Computed values

Compound  Space group  Theory  Remark  Excess enthalpy over a mechanical mixture of Pm Ga₃AlP₂As₂ and Pm Ga₃AlSb₂As₂ [meV/atom]
AlGa₃SbPAs₂  Pm, #6  WC  doubtful: it includes the strain energy of another functional's geometry  13.03